compound  space group  case  theory  remark  energy of substitution [eV]
WMo₃Se₂Te₆  Imm2, no. 44  substitutional P impurity at the Se site (PSe), sublattice concentration 1/4  rVV10  -  0.91
Mg2SnSiN4  C2  Al substituting for Si, 1 in 4  DFT (PBEsol)  -  2.26
KNb₄O₅F  P4/mmm, no. 123  substitutional B impurity at the O site (BO) (4-fold site), sublattice concentration 1/15  MACE-MPA-0 (machine-learned potential)  -  5.84
WMoSe₂Te₂  P3m1, no. 156  substitutional As impurity at the Se site (AsSe) (next to 3 Mo), sublattice concentration 1/8  rev-vdW-DF2  -  1.22
MnZnS₂  Cm, no. 8  substitutional Mg impurity at the Zn site (MgZn), sublattice concentration 1/8  MACE-MPA-0 (machine-learned potential)  -  -1.25
In₂Ga₃AlN₆  P3m1, no. 156  substitutional C impurity at the N site (CN) (site 6 of 6), sublattice concentration 1/24  r2SCAN+D3(BJ)  doubtful: it includes the strain energy of another functional's geometry  3.57
W₃S₅Se  Cm, no. 8  substitutional Mo impurity at the W site (MoW) (next to 5 S and 1 Se), sublattice concentration 1/9  PET-MAD-S 1.6+D3(BJ) (machine-learned potential)  -  -0.19
ScAlN₂  R3̄m, no. 166  substitutional Se impurity at the N site (SeN), sublattice concentration 1/14  DFT-LDA  doubtful: it includes the strain energy of another functional's geometry  4.62
Sc3GaN4  R-3m  Hg substituting for Ga, 1 in 4  MACE-MPA-0 (machine-learned potential)  -  3.82
Al₂NP  R3̄m, no. 166  substitutional Ge impurity at the P site (GeP), sublattice concentration 1/7  MACE-MPA-0 (machine-learned potential)  -  0.87
body-centered cubic Au  -  Cu substitutional (CuAu), sublattice concentration 1/32  DFT (PBEsol)  -  0.02
CdInAlO₄  Imma, no. 74  substitutional Sb impurity at the Cd site (SbCd), sublattice concentration 1/4  PW91  doubtful: it includes the strain energy of another functional's geometry  1.76